Computed values

compound	case	method	remark	E_seg at the most stable site (reference: most stable site in bulk Mo, negative = bound) [eV]
titanium at the (110) twist boundary (Σ3) of bcc molybdenum	solute coverage 1.19 atoms/nm²	r²SCAN	this method missed its lab check; the solute's site lies off the boundary plane	0.12